Simulation summary

According to r2SCAN, SrPbTi2O6 (Pmm2) (remark: doubtful) has an average electron effective mass of 0.75 m_e.
At the OFR2 level, GeHg2P4Si (No. 82) shows a formation energy per atom of -0.04 eV/atom.
According to HSE06, Ir2CuZn4 (Cmmm) has an electronic DOS in a window of about ±0.2 eV centered on the Fermi energy of 0.226 states/eV per atom.
At the PBEsol level, Na3Hg2In3Te8 (P-4) (remark: without LO-TO splitting) shows a highest optical phonon frequency at Γ of 180 cm^-1.
According to AM05, Cu2In2Pd2TiZr (No. 115) has a volume per atom of 16.1 Å3/atom.
According to rVV10, Te4Ti3 (No. 166) (remark: without LO-TO splitting) has a highest optical phonon frequency at Γ of 221 cm^-1.
At the r2SCAN-L level, MgCdZnO3 (P3m1) (-1.5% uniaxial strain along [1-100]) shows a computed min. direct gap of 0.712 eV.
According to CHGNet 0.3.0 (machine-learned potential), WNi4 (I4/m) (-1% uniaxial strain along [100]) (remark: without LO-TO splitting) has a highest optical phonon frequency at Γ of 218 cm^-1.
At the HISS level, Fe2PSiY (No. 107) shows an elastic tensor component C33 of 243.8 GPa, an elastic tensor component C44 of 125.8 GPa, a Poisson's ratio (Voigt–Reuss–Hill average) of 0.185, a longitudinal wave velocity of the polycrystalline aggregate of 7.411 km/s, a transverse wave speed c_T in a polycrystalline solid of 4.606 km/s and an elastic-constant Debye temperature T_D of 630.7 K.
At the HSE06 level, MnP-type PdSi (No. 62) shows a computed band gap E_g of 0.00 eV. Experimentally, it has a band gap of 0 eV (B31, a metal, no gap).
At the MACE-MPA-0+D3(BJ) (machine-learned potential) level, AuI7Sn2 (No. 2) shows a formation energy per atom of -0.65 eV/atom.
At the PBEsol level, Cu3Sn (No. 194) shows a formation energy per atom of -0.02 eV/atom. Experimentally, Cu3Sn (phase not stated) has a formation enthalpy of -8 kcal/mol.
According to HSE06, NbMoN (P4/nmm) has a formation energy per atom of -0.87 eV/atom.
According to HSE12, K2NiF4-type F4Rb2Zn has a computed min. direct gap of 8.512 eV.
According to PBEsol, Al4In3P7 (No. 160) has a harmonic mean of the directional hole effective masses of 0.281 m_e, a shear modulus (VRH average) of 38.87 GPa, an aggregate Young's modulus Y (VRH) of 99.87 GPa, an elastic tensor component C11 of 136.4 GPa and an elastic tensor component C12 of 51.33 GPa.
According to r2SCAN, BeGeNa2Se4 (No. 82) has a ⟨ε_∞⟩ of 5.241, a long-wavelength refractive index n_∞ averaged over polarisation directions of 2.289 and a birefringence Δn (n_e − n_o) of 0.002.
According to PET-OMAD-S+D3(BJ) (machine-learned potential), CdSe2Zn (No. 115) has a formation energy referenced to the F-43m phases of ZnSe and CdSe of 11.23 meV per atom.
At the HSE06 level, Ba2STe (No. 160) shows a volume per atom of 37.9 Å3/atom.
According to PBEsol, Ba2Cl2Te (No. 164) has an average electron effective mass of 0.59 m_e.
At the SCAN+rVV10 level, LiRuSbZr (No. 216) shows an average electron effective mass of 0.52 m_e.
At the r2SCAN level, Mg2SSe (No. 122) shows an a of 5.798 angstrom, a unit-cell parameter c of 11.57 angstrom, a ρ of 2.726 g/cc, a mean nearest-neighbour distance of 2.483 angstrom, a distance from magnesium to the closest atom in its first coordination shell of 2.456 angstrom and a distance from magnesium to the furthest atom in its first coordination sphere of 2.563 angstrom.
According to PBEsol, Bi2O8SrZr (No. 12) (remark: doubtful: it relaxed to a cell whose proportions differ from the given one's by over 8%) has a volume per atom of 14.4 Å3/atom.
According to MACE-MPA-0 (machine-learned potential), LiO3Ru (No. 47) has a formation energy per atom of -1.28 eV/atom.
According to PBEsol, FeTi4 (No. 87) (remark: without LO-TO splitting) has a highest optical phonon frequency at Γ of 283 cm^-1.
At the PBEsol level, NaLiS (F-43m) shows a volume per atom of 19.4 Å3/atom.
At the PBEsol level, Fe2CoB2 (P2/m) shows a magnetic moment of 0.86 μB per atom.
At the HSE06 level, LaSi5 (No. 71) shows a formation energy per atom of -0.15 eV/atom.
At the AM05 level, Au3Ca6PdSb2 (No. 71) (remark: doubtful: it includes the strain energy of another functional's geometry) shows a formation energy referenced to the Fm-3m phases of Ca2PdAu and Ca2SbAu of 12.70 meV per atom.
According to PET-OMAD-S (machine-learned potential), AsIn3Te4Zn (No. 1) (remark: without LO-TO splitting) has a highest optical phonon frequency at Γ of 220 cm^-1.
At the HISS level, CuMo2Ni (No. 25) (at the lattice parameters of Mo2IrNi) shows a computed band gap E_g of 0.00 eV.
According to LDA, cubic BaF2 (No. 225) ((110) biaxial strain, ε = -1.6%) has a computed min. direct gap of 6.619 eV. In the lab, unstrained BaF2 (fluorite, Fm-3m) shows a smallest direct gap of 11.0 eV (single crystal, Γ15-Γ1 interband transition, above exciton peak, reflection spectra).
At the RS-DDH level, RuAsTe (P21/c) (+3.6% shear strain between [100] and [010]) shows a computed min. direct gap of 1.491 eV.